Ac₂NbVO₆ (actinium niobium vanadium oxide) [R-3] by r2SCAN+U shifted to the HSE06 gap -> n(0) 2.44, electronic contribution to the dielectric constant 5.93, 589 nm refractive index 2.67, Δn (long-wavelength limit) 0.010, Δn at 589 nm 0.153, direct absorption onset at α = 1 μm⁻¹ 1.90 eV
CrV2Te6 [C2/m] by r2SCAN+rVV10 (remark: metallic, and in good metals electrons carry most of the heat) -> bulk modulus divided by modulus of rigidity 2.41, longitudinal sound velocity v_L 2.91 km s⁻¹, transverse wave speed c_T 1.50 km s⁻¹, average sound speed v_avg 1.68 km s⁻¹, T_Debye 168 K, κ_ph,min 0.37 W m-1 K-1